Calculated properties

Formula  Space group  System  Functional  Remark  Result
SrNbO3  Pnma  (100) surface, 8.5 Å film  GGA-PBEsol  -  mean density of states in a window of roughly ±0.2 eV centred on E_F 0.401 states/eV per atom
monoclinic Hf2VS4Se2  C2/m  -  optB86b-vdW  -  mean density of states in a window of roughly ±0.2 eV centred on E_F 0.493 states/eV per atom; spin polarisation of the electronic states near the Fermi level 88.57 %; max. atomic spin moment m_s 1.099 μB
tetragonal Rh3Pt (110)  P4/mmm  5.7 Å thick  GGA-PBEsol  doubtful  mean density of states in a window of roughly ±0.2 eV centred on E_F 1.518 states/eV per atom
Au2Sn3  R-3c  (10-11) surface, 11.7 Å film  AM05  -  mean density of states in a window of roughly ±0.2 eV centred on E_F 0.459 states/eV per atom
tetragonal HoNi2Ge2  I4/mmm  -  HSE06 hybrid DFT  not the ground state  mean density of states in a window of roughly ±0.2 eV centred on E_F 0.964 states/eV per atom; spin polarisation of the electronic states near the Fermi level -74.34 %; max. atomic spin moment m_s 3.564 μB
monoclinic Zr3Cu4Al2 (100)  C2/m  8.7 Å thick  r2SCAN meta-GGA  -  mean density of states in a window of roughly ±0.2 eV centred on E_F 0.754 states/eV per atom
tetragonal NbPd2 (100)  I4/mmm  10.0 Å thick  HSE06 hybrid DFT  -  mean density of states in a window of roughly ±0.2 eV centred on E_F 0.677 states/eV per atom
Y3Sb2Te  -  (10-10) film, about 11 Å thick ({211} on the underlying cubic axes)  HISS  -  mean density of states in a window of roughly ±0.2 eV centred on E_F 0.538 states/eV per atom
Cu4Al  -  thin film exposing the (110) face, ~12 Å slab cut parallel to {210} of the cubic parent structure, with Pt occupying the outermost Cu sites  GGA-PBEsol  -  mean density of states in a window of roughly ±0.2 eV centred on E_F 0.334 states/eV per atom
tetragonal Hf5AlPb2 (101)  I4/mcm  7.4 Å thick  HSE03  -  mean density of states in a window of roughly ±0.2 eV centred on E_F 0.583 states/eV per atom
YNbAsO  P4/nmm  (100) surface, 3.9 Å film  r2SCAN meta-GGA  -  mean density of states in a window of roughly ±0.2 eV centred on E_F 0.535 states/eV per atom
tetragonal Ti2Si (100)  I4/mcm  9.1 Å thick  HSE12s  -  mean density of states in a window of roughly ±0.2 eV centred on E_F 0.544 states/eV per atom
tetragonal CrCu8 (100)  I4/mmm  7.6 Å thick  r²SCAN+rVV10  doubtful  mean density of states in a window of roughly ±0.2 eV centred on E_F 0.419 states/eV per atom; spin polarisation of the electronic states near the Fermi level 0.76 %
Nb3Rh  Fm-3m  (110) surface, 4.5 Å film  HSE06 hybrid DFT  -  mean density of states in a window of roughly ±0.2 eV centred on E_F 0.576 states/eV per atom
orthorhombic MoReSe4  Pmmn  2D form, number of layers: 2  HSE06+D3(BJ)  -  mean density of states in a window of roughly ±0.2 eV centred on E_F 0.355 states/eV per atom
tetragonal CaHf2Ir2 (100)  I4/mmm  6.6 Å thick  vdW-DF-cx  -  mean density of states in a window of roughly ±0.2 eV centred on E_F 0.834 states/eV per atom